compound & space group & system & method & result \\
\hline
4H-SiC & P63mc & Al on Si's site next to Sc on Si's site, 4H polytype, charge -1, spin 1/2, on the hexagonal site of Si and the quasi-cubic site of Si, about Cs symmetry, nucleus: C with 4 Si at 1.87 to 1.91 Å, 2.81 Å from the atom with the most spin, mean of 2 alike & DD-PBE0 on HSE06 geometries & isotropic ¹³C hyperfine coupling constant 15.4 MHz; b(¹³C) (where A∥ = a + 2b) 6.46 MHz; ∫(ρ↑ − ρ↓) dV over the atom's Voronoi cell 0.058 electrons \\
cubic diamond (C) & - & As_C–N_C pair, charge +1, spin 1/2, about Cs symmetry, nucleus: C with 4 C at 1.53 to 1.54 Å, 3.71 Å from the atom with the most spin, mean of 2 alike & DFT-HSE06 & isotropic ¹³C hyperfine coupling constant 12.7 MHz; b(¹³C) (where A∥ = a + 2b) 1.31 MHz; ∫(ρ↑ − ρ↓) dV over the atom's Voronoi cell 0.010 electrons; integrated s spin density inside the atomic PAW sphere 0.002 electrons; atomic p spin population ρp (PAW sphere) 0.005 electrons \\